Computed values

At the r2SCAN+rVV10 level, a Te_I center in Sr2NI (space group R-3m) shows a width of the defect's emission band at half its height, at 300 K of 0.33 eV and a defect's Huang-Rhys factor of 10.2.